formula & space group & system & functional & remark & result \\
\hline
In2Cu2Co & P3m1, #156 & at 4 GPa & r2SCAN & doubtful & lowest optical phonon frequency at Γ (imaginary shown as negative) 50.02 cm^-1 \\
Ga2InAs3 & C222_1, #20 & - & PBEsol & - & lowest optical phonon frequency at Γ (imaginary shown as negative) 52.83 cm^-1; lattice thermal conductivity (κxx + κyy + κzz)/3 at 300 K 15.32 W m-1 K-1; orientation-averaged phonon thermal conductivity at 300 K for isotopically pure material 15.39 W m-1 K-1 \\
BeHgMgS3 & Imm2, #44 & -4.5% biaxial strain in the (001) plane, other dimensions held & HSE06 & - & lowest optical phonon frequency at Γ (imaginary shown as negative) 17.87 cm^-1 \\
LaNiAl4Ge2 & R-3m & -2% biaxial strain in the (0001) plane & r2SCAN & - & lowest optical phonon frequency at Γ (imaginary shown as negative) 89.59 cm^-1 \\
1T-TaTe2 & P-3m1, #164 & - & vdW-DF2 & - & lowest optical phonon frequency at Γ (imaginary shown as negative) 99.24 cm^-1 \\
CuMg2Pt3 & P-3m1, #164 & - & PBEsol & - & lowest optical phonon frequency at Γ (imaginary shown as negative) 44.83 cm^-1 \\
HfTi2InB & P4/mmm & - & AM05 & - & lowest optical phonon frequency at Γ (imaginary shown as negative) 109.3 cm^-1 \\
Ta2BaO6 & P-31m, #162 & -1.5% biaxial strain in the (11-20) plane & r2SCAN & - & lowest optical phonon frequency at Γ (imaginary shown as negative) 22.07 cm^-1; mean high-frequency relative permittivity 3.739; directionally averaged long-wavelength refractive index 1.933 \\
Au3CsTe2 & P-3m1, #164 & - & PBEsol & - & lowest optical phonon frequency at Γ (imaginary shown as negative) 10.26 cm^-1; mean high-frequency relative permittivity 7.529; directionally averaged long-wavelength refractive index 2.744 \\
NaRhS2 & P-3m1 & - & SevenNet-0 (machine-learned potential) & - & lowest optical phonon frequency at Γ (imaginary shown as negative) 102.5 cm^-1 \\
VZrHf2N4 & Pmm2, #25 & - & PBEsol & - & lowest optical phonon frequency at Γ (imaginary shown as negative) 130.4 cm^-1 \\
GaLa2Ge & Fm-3m, #225 & - & HISS+SOC & - & lowest optical phonon frequency at Γ (imaginary shown as negative) 111.3 cm^-1 \\
SrBaFr2F6 & Fm-3m, #225 & -2% biaxial strain in the (111) plane & HSE06 & doubtful: the cell may not be fully relaxed & lowest optical phonon frequency at Γ (imaginary shown as negative) -66.88 cm^-1 \\
PtSrH4 & Immm, #71 & - & SevenNet-0 (machine-learned potential) & - & lowest optical phonon frequency at Γ (imaginary shown as negative) -109.5 cm^-1 \\
AlSCl & P2_1/m, #11 & - & rVV10 & - & lowest optical phonon frequency at Γ (imaginary shown as negative) 80.23 cm^-1 \\
CuIrHf & Cmcm, #63 & -2.25% biaxial strain in the (010) plane, other dimensions held & r2SCAN & - & lowest optical phonon frequency at Γ (imaginary shown as negative) 87.78 cm^-1 \\